Compound	Symmetry	Method	Computed min. direct gap [eV]
La$_4$CuAlO$_8$	No. 12	r2SCANh	1.244